An O atom (neighbours Zn at 1.95 Å (which has 4 O), Zn at 1.98 Å (4 O), In at 2.09 Å (5 O), In at 2.24 Å (6 O)) in amorphous InGaZnO$_{4}$ with a low mass density of 5.24 g cm⁻³ (pristine structure from quench run 6, 1 eV line broadening, absolute energy scale set by the measured peak of ZnO) was studied in r2SCAN with half a core hole (remark: such values missed their lab check; a learned potential made the glass), where its O K-edge absorption threshold (taken at a cross-section of 0.25 Mb) equals 531.68 eV, its O K-edge absorption centroid position in the 528–548 eV window equals 538.79 eV, its photon energy of the 1st of 3 absorption maxima at the oxygen K edge equals 535.1 eV, its hν at the 2nd of 3 O K-edge absorption maxima equals 536.7 eV and its O K-edge absorption peak energy (3rd of 3 peaks) equals 538.1 eV.